Calculated properties

r2SCAN+rVV10 predicts that monoclinic Ba2Al2S5 (110) in C2/c, monoclinic (outermost layer BaAl, subsurface 2 S) has an outward shift δz of outer Ba atoms with respect to mid-slab of -0.22 Å and an outward shift δz of outer Al atoms with respect to mid-slab of -0.47 Å.

r²SCAN gives orthorhombic MgB2C2 (112) in Cmce, orthorhombic (outermost layer a half layer of B4C2, subsurface C) an outward shift δz of outer B atoms with respect to mid-slab of -0.16 Å and an outward shift δz of outer C atoms with respect to mid-slab of -0.33 Å.